First-principles data

ordered Hf1.5Ti0.5Ge [Fmm2] was studied in rev-vdW-DF2, where its ΔHf equals -0.59 eV per atom.
Within r2SCAN+rVV10, RbCs5P2 [P3m1] (remark: doubtful: it includes the strain energy of another functional's geometry) is found to have a ΔHf of -0.31 eV per atom.
Within LAK, Zr3Si5 [P-62m] is found to have a ΔHf of -0.49 eV per atom.
beta-Ag2CdI4 [I-42m] was studied in LDA+SOC, where its ΔHf equals -0.60 eV per atom.
Al1 Ba2 Bi1 O6 [Fm-3m] was studied in r2SCAN+D3(BJ), where its ΔHf equals -2.51 eV per atom.
Cd1 Hg3 S1 Se2 Te1 [Cm] was studied in WC, where its ΔHf equals -0.27 eV per atom.
Within HSE06, As2 Te5 [Fdd2] (remark: doubtful: it relaxed to a cell whose proportions differ from the given one's by over 8%) is found to have a ΔHf of 0.03 eV per atom.
Al1 Cu1 Te2 [R3m] was studied in r2SCAN, where its ΔHf equals -0.35 eV per atom.
Within MACE-MPA-0 (machine-learned potential), LuRbO2 [R-3m] is found to have a ΔHf of -2.63 eV per atom.
Within PET-MAD-S 1.6+D3(BJ) (machine-learned potential), Br4 Cl2 Rb2 Zr1 [C2/m] is found to have a ΔHf of -2.16 eV per atom.
Within HSE06, As1 Rh1 Ti1 [F-43m] is found to have a ΔHf of -1.16 eV per atom.
Within MACE-MPA-0 (machine-learned potential), Rh4 Ru2 Sc3 Zr3 [I4/mmm] is found to have a ΔHf of -0.85 eV per atom.